Computed values

When a single Cu adatom on Al(111) with W in a quarter of its top layer is calculated with r2SCAN+rVV10 (remark: this method missed its lab check on metal adatoms; the adatom is metastable, as it's lower once it enters or rearranges the surface; the added element's arrangement is assumed), the adsorption energy from the free atom (negative if bound) is -3.212 eV.

We ran RPBE on a single Pb adatom on the Cu(111) surface (remark: the same calculation in r2SCAN+rVV10 missed its lab check on metal adatoms) and found that its adsorption energy from the free atom (negative if bound) is -2.669 eV.